Computed values

According to WC, a neutral missing tin atom (6-fold site) in orthorhombic SnSTe in Imma (36-atom cell) has a density of states within about 0.4 eV of the Fermi level of 0.317 states/eV per atom.

According to MS-B86bl, monoclinic In5P4Sb(010) in Cm (8.5 Å film) has a theoretical smallest direct gap of 1.412 eV.

At the PET-MAD-S 1.6 (machine-learned potential) level, trigonal CsHgBiF6 in P312 shows a lowest optical phonon at the zone centre (negative if imaginary) of -26.75 cm⁻¹.

According to r2SCAN, cubic ScZrRuIr(110) in F-43m (9.1 Å film) (remark: doubtful) has a density of states within about 0.2 eV of the Fermi level of 0.652 states/eV per atom.

According to LDA, an ultrathin sheet of monoclinic PdV2S2Se4 in C2/m (2 layers) has a density of states within about 0.2 eV of the Fermi level of 0.290 states/eV per atom.

At the r2SCAN level, substitutional boron on the aluminum site (site 2 of 2) in orthorhombic Ga5Al3Sb8 in Amm2 (1 in 6) shows a theoretical widest gap near the Fermi level of 0.525 eV and a theoretical gap between filled and empty levels of 0.525 eV.

According to PET-MAD-S 1.6 (machine-learned potential), monoclinic CaScAuTe3 in P21/m has a shear modulus (Hill average) of 19.01 GPa, a Young's modulus (Hill average) of 49.75 GPa, a Poisson's ratio (Hill average) of 0.308, a longitudinal speed of sound in a polycrystal of 3.230 km/s, a transverse speed of sound in a polycrystal of 1.700 km/s and an elastic Debye temperature of 186.5 K.

According to PBEsol, tetragonal TaMoN(101) in P4/nmm (5.7 Å film) has a surface energy of 3.55 J/m².